Simulation summary

| formula | space group | system | theory | remark | result |
|---|---|---|---|---|---|
| CoV2S2Se2 | Cm | +1% biaxial strain in the (001) plane | LDA | - | volume 14.7 Å³ per atom |
| ordered Hf0.25Ti0.75C | C2/m | - | GFN1-xTB (tight binding) | - | bulk modulus 227 GPa |
| ordered Hf0.25Zr0.25Ti0.5Se2 | Pmm2 | - | PBE | doubtful: the average over energy may be far from the value at the Fermi level itself, and can even change the other way | density of states within about 0.4 eV of the Fermi level 0.337 states/eV per atom |
| MnBi2Se2Te2 | R3m | +1% biaxial strain in the (0001) plane | LDA | - | calculated band gap 0.41 eV |
| M'-YTaO4 | P2/c | +1.6% biaxial strain in the (001) plane | MACE-MPA-0 (machine-learned potential) | - | energy relative to the unstrained cell 4.017 meV/atom; mean in-plane stress, positive in tension 3.041 GPa |
| YHfCoNi | Pmc21 | +0.8% uniaxial strain along [100] | PET-MAD-S 1.6 (machine-learned potential) | - | volume 17.6 Å³ per atom |
| MgGeO2 | P4mm | - | HSE06@PBE | - | calculated band gap 2.26 eV |
| CdSnCl4 | C2/m | - | rev-vdW-DF2 | - | volume 27.3 Å³ per atom |
| Cd3Hg3SSe5 | P3m1 | - | PBE | - | energy of formation -0.41 eV per atom |
| SnMoS4 | Imma | - | PBEsol | - | longest distance from Mo to its first shell of neighbours 2.416 Å |
| Pb2ZrSnO6 | Fm-3m | - | MACE-MPA-0 (machine-learned potential) | - | energy of formation -2.04 eV per atom |
| TaWMo | Fmm2 | +3% biaxial strain in the (001) plane, other dimensions held | MACE-MPA-0 (machine-learned potential) | - | energy relative to the unstrained cell 56.85 meV/atom; mean in-plane stress, positive in tension 16.28 GPa |
| PdBr2 | C2/c | +3.6% shear strain between [001] and [010] | PBE+D3(BJ) | - | mean electron mass 0.59 electron masses |
| Pb4SSeTe2 | Pm | - | LDA | - | energy of formation -0.37 eV per atom |
| Zr2NbC | P63/mmc | - | PBEsol | - | density of states within about 0.2 eV of the Fermi level 0.909 states/eV per atom |
| AuPdSn2 | P-31m | at 2 GPa | PBEsol | - | change in volume -1.755 % |